{"formula": "clean Cu(111)", "case": "surface Cu atom (bonded to 9 Cu, and to Ru of the adsorbate; level with the adsorbate-free surface's top heavy atom) beside intact adsorbed RuCpEt(CO)2, at a coverage of 1.14/nm²", "xc": "RPBE ΔSCF on r2SCAN+rVV10 geometries", "remark": "its lab check passed, but had no case like this", "E_B(Cu 2p3/2) (E_F = 0, calibrated to one experimental line) [eV]": 932.64, "Cu 2p3/2 chemical shift referenced to the substrate's own Cu 2p3/2 line [eV]": -0.17}
{"formula": "clean (111) surface of Cu₂O", "case": "surface Cu atom (bonded to 2 H and O, and to C of the adsorbate; 0.6 Å below the adsorbate-free surface's top heavy atom) beside reacted AlMe2(OiPr) (split into C4H10AlO (on Cu and O) and CH3 (on O)), at a coverage of 0.81/nm²", "xc": "HSE06 ΔSCF on r2SCAN+rVV10 geometries", "remark": "its lab check passed, but had no case like this; another termination may be more stable; the surface is metastable, as it has a lower form; includes a rearrangement of the slab; its calibration, in a metal, may not carry over; other products may be lower; less sure for a transition metal in a compound", "Cu 2p3/2 core ionization energy (relative to the vacuum level of the surface with no adsorbate, calibrated using one experimental peak) [eV]": 938.22}